DFT results

1. gas-phase dissociation SbH2(vinyl) → SbH(vinyl) + H: ωB97M-V//ωB97X-D3(BJ) (remark: not checked against measurements) D_0 2.71 eV
2. gas-phase dissociation GeH(OMe)2 → GeH(OMe) + OCH3: PBE0-D3(BJ)//ωB97X-D3(BJ) (remark: not checked against measurements) D_0 2.07 eV
3. gas-phase dissociation CuH(dmap) → Cu(dmap) + H, dmap: 1-dimethylamino-2-propoxo: r2SCAN-D4//ωB97X-D3(BJ) (remark: not checked against measurements; the double hybrid and the other functionals disagree) D_0 2.68 eV
4. gas-phase dissociation NMe2Pr → (CH3)2NCHCH2CH3 + H, parent molecule: N,N-dimethylpropylamine: CCSD(T)//ωB97X-D3(BJ) (remark: not checked against measurements) D_0 3.92 eV
5. gas-phase dissociation C5F10O → i-C3F7 + CF3CO, parent molecule: perfluoro(3-methyl-2-butanone): r2SCAN-D4//ωB97X-D3(BJ) (remark: not checked against measurements) D_0 3.03 eV
6. gas-phase dissociation GeMe3(NCO) → GeMe2(NCO) + CH3: ωB97M-V//ωB97X-D3(BJ) (remark: not checked against measurements) D_0 3.42 eV
7. vapor-phase elimination of atomic H from BH$_2$(SiH$_3$) to give BH(SiH$_3$): B2GP-PLYP-D3(BJ)//ωB97X-D3(BJ) (remark: not checked against measurements) D_0 4.23 eV
8. vapor-phase elimination of atomic H from C$_2$H$_5$ to give C$_2$H$_4$, parent molecule: ethyl radical: B2GP-PLYP-D3(BJ)//ωB97X-D3(BJ) (remark: not checked against measurements) D_0 1.52 eV
9. the gas-phase dissociation GeF(OH) → GeF + OH: PBE0-D3(BJ)//ωB97X-D3(BJ) (remark: not checked against measurements) D_0 4.49 eV
10. the gas-phase dissociation Ge(OAc)2 → Ge(OAc) + OAc: B2GP-PLYP-D3(BJ)//ωB97X-D3(BJ) (remark: not checked against measurements) D_0 4.16 eV
11. gas-phase dissociation MoCp2(OMe) → MoCp2 + OCH3: ωB97M-V//ωB97X-D3(BJ) (remark: not checked against measurements) D_0 2.64 eV
12. vapor-phase elimination of atomic Cl from SnOCl to give SnO: PBE0-D3(BJ)//ωB97X-D3(BJ) (remark: not checked against measurements) D_0 2.10 eV